Q: What does r²SCAN give for Ir_Si in Mn5Si3-type Si3Y5 (sublattice concentration 1/12)?
A: The energy of substitution is 0.43 eV.

Q: What does r2SCAN+D4 give for Sr_In (3-fold site) in In3Se4 (space group R-3m) (sublattice concentration 1/12) (remark: doubtful)?
A: The energy of substitution is -2.44 eV.

Task: estimate the HSE06 result for Hg_Ga in Al3BaGa2Sr2 (space group P6_3/mmc) (sublattice concentration 1/8) (remark: doubtful: it includes the strain energy of another functional's geometry).
Answer: energy of substitution 0.05 eV

Q: What does r2SCAN+rVV10 give for W substituting for Mo (site 2 of 2) in VMo2TaS8 (space group Pmm2) (1 in 4)?
A: The energy of substitution is 0.22 eV.

Task: estimate the r²SCAN result for Li substituting for Cu (site 1 of 2) in Cu6InGa (space group P-6m2) (1 in 36).
Answer: energy of substitution -0.34 eV

Task: estimate the r2SCAN+SOC result for Pt_Ru in Nb4RuV (space group P4/mmm) (sublattice concentration 1/4).
Answer: energy of substitution -0.12 eV

Q: What does MACE-MPA-0 (machine-learned potential) give for La_Y (site 2 of 2) in hexagonal InO3Y (space group P6_3cm) (sublattice concentration 1/6)?
A: The energy of substitution is 0.20 eV.

Task: estimate the r²SCAN result for Cl substituting for Te in Cd3ZnSe3Te (space group R3m) (1 in 4).
Answer: energy of substitution 0.16 eV

Q: What does PET-MAD-S 1.6 (machine-learned potential) give for Se_P (site 2 of 2) in ordered HgGeP1.5As0.5 (space group C2) (sublattice concentration 1/12)?
A: The energy of substitution is -0.11 eV.

Q: What does r²SCAN give for As_Bi in BiPSc2 (space group P6_3/mmc) (sublattice concentration 1/8)?
A: The energy of substitution is -1.23 eV.

Q: What does LDA give for N_C in CGe3Si (space group C2/m) (sublattice concentration 1/6) (remark: doubtful: it includes the strain energy of another functional's geometry)?
A: The energy of substitution is -1.24 eV.

Task: estimate the AM05 result for W_Ag in 3R-AgInO2 (sublattice concentration 1/7) (remark: doubtful: it includes the strain energy of another functional's geometry).
Answer: energy of substitution 2.52 eV

Q: What does optB88-vdW give for Ga substituting for Hg (next to 4 Te) in Hg5SeTe4 (space group I-4) (1 in 15) (remark: doubtful: it includes the strain energy of another functional's geometry)?
A: The energy of substitution is -0.25 eV.

Q: What does PBEsol give for Ag_Cu in L12 AuCu3 (sublattice concentration 1/24)?
A: The energy of substitution is 0.31 eV.

Task: estimate the r2SCAN+rVV10+SOC result for P substituting for As (next to 3 As, 2 Mo and 1 V) in VMoAs4 (space group Cm) (1 in 24) (remark: doubtful: it includes the strain energy of another functional's geometry).
Answer: energy of substitution -0.31 eV

Task: estimate the PBEsol result for Br_O in O2Ru (space group P4_2/mnm) (sublattice concentration 1/16).
Answer: energy of substitution 3.81 eV